Computed values

Ga1 In1 O4 Zn1 (P2/m), substitutional Os on the Ga site, ordered cation distribution, stable (not metastable) configuration for each charge state / DD-r²SCAN (remark: not checked against measurements) / transition level above valence band (+3/+2) 1.47 eV / pressure coefficient of the transition level's height above the valence band (+3/+2) -33 meV/GPa / pressure coefficient of the transition level's depth below the conduction band (+3/+2) 56 meV/GPa
Ta(CO)3 adsorbed on Si-terminated TaSi2(10-12) / r²SCAN+rVV10//rev-vdW-DF2 (remark: the same calculation in rev-vdW-DF2 missed its lab check) / formation energy (against Ta(s), CH4(g), H2O(g) and H2(g)) 4.83 eV
adsorbate-free Rh (111) facet, surface Rh atom (bonded to 9 Rh, and to As of the adsorbate; 0.1 Å above the adsorbate-free surface's top heavy atom) beside intact adsorbed AsH3, θ = 1.01 nm⁻² / r²SCAN on r²SCAN+rVV10 geometries (remark: at best metastable, as a reacted form is lower) / Bader charge of Rh (ground state) -0.13 e / Bader charge of Rh (with the core hole, counting its charge) -0.22 e
ordered Hf0.5Zr0.5O2 (P21), substitutional Y on the Zr site, alloy with ordered site occupancies / r²SCAN with HSE06 band edges + a polaron self-interaction correction (remark: the carriers may be the host's own; a charge may not be stable; less sure for a partly filled d or f shell; the host's gap may be too narrow; the carriers probably lie mostly on the host's atoms; this method missed its lab check) / transition level above valence band (+1/0) 0.57 eV / transition level below conduction band (+1/0) 5.13 eV
β-ZrF4(100) with one added ZrF4 unit, reaction Zr* + 4 F* + HCl(g) → ZrF3Cl(g) + HF(g) at the added Zr atom (originally bonded to 6 F), surface area of 1.54 nm² per cell / ωB97M-V//r²SCAN+rVV10 (remark: r2SCAN+rVV10 missed its lab check on which materials etch) / overall reaction energy per atom removed 2.26 eV
β-Si3N4(0001) with surface densities of 6.0 nm⁻² for NH2 and 6.0 nm⁻² for NH, band of the scissor of NH2 bonded to Si (mixed with the antisymmetric deformation of CH3 bonded to N; one mode per cell) at the reacting site after the step N-H* + SiMe2(NMe2)2 → N-SiMe(NMe2)2* + CH4, in-plane cell area of 1.5 nm² / GGA-PBEsol (remark: not checked against measurements; the product may have lower forms) / infrared intensity (per cell, field normal to the surface) 0.0 km/mol
reaction SiHOCH(CH2N(CH3)2)(CH3)* → dmap* + SiH* on Ni/Si-terminated NiSi(010) (axes b < a < c), dmap: 1-dimethylamino-2-propoxide / r²SCAN+rVV10//rev-vdW-DF2 (remark: not checked against measurements) / reaction energy (each species adsorbed separately) -0.50 eV
α-cristobalite SiO2(101) surface with 2.4 OSi(CH3)3 and 2.4 OH groups per nm², C atom (in C4F6; bonded to 2 F and C) of reacted hexafluorobutadiene (turned into C5H3F6 (with CH3 from the slab, on Si)), θ = 0.61 nm⁻² / r²SCAN ΔSCF on r²SCAN+rVV10 geometries (remark: its lab check passed, but had no case like this; one of several forms of this termination; other products may be lower) / core-level C 1s binding energy (from the vacuum level of the adsorbate-free surface, calibrated to one measured line) 294.46 eV
gaseous GeH3(CF3)⁺, doublet, cation of: (trifluoromethyl)germane / ωB97X-D3(BJ) / zero-point energy 1.002 eV / lowest harmonic wavenumber 69 cm-1 / highest harmonic wavenumber 2283 cm-1
interstitial hydrogen in amorphous gallium zinc oxide (Ga:Zn = 1:1), 162-atom cell, configuration 1 / HISS (remark: a learned potential made the glass; the activation energy is too high, to judge by measurements) / long-range migration barrier from the deepest site (charge +1) 1.56 eV
bare (110) face of tungsten, reaction HfCp(NMe2)3 → Hf(C5H5)(NMe2)2* + NMe2* (HfCp(NMe2)3 = (cyclopentadienyl)tris(dimethylamido)hafnium) at a full inhibitor layer of thiophene (bound by thiophene → C4H4S*; 2.7 per nm²), 1.48 nm² supercell, gas pressure 10 Pa / transition-state theory on optB88-vdW//r²SCAN+rVV10 (remark: not checked against measurements; other bonds change too; the product can fall back, so it assumes a further step that takes 1 s; with estimated vibrations) / log10 of the net rate per site in s⁻¹, ignoring competing reactions (150 °C) -9.1 / log10 of the net rate per site in s⁻¹, ignoring competing reactions (250 °C) -10.1 / log10 of the net rate per site in s⁻¹, ignoring competing reactions (350 °C) -11.6
substitutional O at the Zr site 1.1 Å below the Si-terminated ZrSi2(021) surface, axes c < a < b, O relaxes off the site / rev-vdW-DF2 (remark: this method missed its lab check on pure metals; metastable, as the impurity lies over 1 eV lower away from the site) / substitution energy (O taken from gaseous H2O minus H2, Zr returned to solid Zr) 3.33 eV / segregation energy (from the like site 4.6 Å deep, negative if this site is favored) -0.80 eV
amorphous multicomponent oxide with In, Ga and Zn cations in a mole ratio of 1:1:2, O atom (bonded to 1 Ga and 2 Zn at 1.83 to 1.97 Å), pristine, quenched model 2 / HSE06 on r²SCAN geometries (remark: such values missed their lab check; a learned potential made the glass) / quadrupole coupling C_Q of ¹⁷O 5.38 MHz
Pt3Al (Pm-3m), r2SCAN structure / PBEsol + Boltzmann transport with a constant relaxation time (remark: the same calculation in r2SCAN missed its lab check on Hall coefficients for a constant mean free path; the lattice has imaginary phonons at 295 K in one or more functionals) / ordinary weak-field Hall coefficient at 295 K (negative if electron-like) 1.63 ×10⁻¹⁰ m³/C
HfO2:Sr (Pca2₁, 3.12% cation-site substitution, 1.56% of O sites vacant for charge balance), (001) thin film under +3% epitaxial strain, equal biaxial, one Hf31SrO63 SQS supercell, single-domain, Cartesian 1 along the longest lattice vector of the polar cell, 3 along +P with fluorite as the zero of polarization / LDA (remark: not checked against measurements) / elastic constant C44 83 GPa / elastic constant C55 61 GPa / elastic constant C66 98 GPa
aqueous cleavage of the Si-O bond of Si(CH3)3-OSi(OH)3 (a cluster model of a silylated oxide or low-k film) by water (helped by F⁻), 3 extra explicit H2O, [etchant] = 1 M, direct route, no adduct / LC-ωPBE-D3(BJ)/SMD//B3LYP-D4 (remark: this method missed its lab check) / Gibbs energy barrier at 25 °C (largest rise from the reactants or any minimum reached first) 118.0 kJ/mol / log10 of the Eyring rate per bond in s⁻¹ (25 °C, 1 mol/L of etchant) -7.9